Simulation summary

Q: What does DFT (r2SCAN) give for SrBiMn₂O₆ (I4mm, No. 107)?
A: The TC is 418 K, the mean-field critical temperature is 505 K, the Weiss temperature is 505 K, the bandwidth of the spin-wave dispersion is 123 meV, the Dsw is 384 meV Å² and the exchange stiffness coefficient is 9.2 pJ/m.

Q: What does r²SCAN with HSE06 band edges give for fluorine at the oxygen position in magnesium orthosilicate (Cmc2₁, No. 36) (Wyckoff position 4a at (0, 0.45, 0.98), chemical potentials most favourable to the defect)?
A: The defect formation energy at the valence band maximum (q = +1) is -2.97 eV and the defect formation energy at the valence band maximum (q = -1) is 8.70 eV.